{"compound": "zinc-blende GaAs", "space_group": "F-43m", "system": "Ga on As's site next to Te on As's site, charge 0, spin 1/2, about Cs symmetry, nucleus: Ga with 4 Ga at 2.38 to 2.56 Å, part of the defect and with the most spin", "method": "HSE06", "remark": "the isotropic part lacks core polarization", "isotropic hyperfine parameter a(⁶⁹Ga) [MHz]": -50.5, "⁶⁹Ga anisotropic hyperfine parameter b (A∥ = a + 2b) [MHz]": 76.1}